First-principles data

Task: estimate the rev-vdW-DF2 result for NH₂* on Ru(101̄5) at an EtCp precoverage of 1.8 nm⁻² (1.69 nm² cell).
Answer: nearest-neighbour N_ads–Ru_surf distance 2.09 Å and nitrogen–hydrogen bond length in the adsorbate 1.02 Å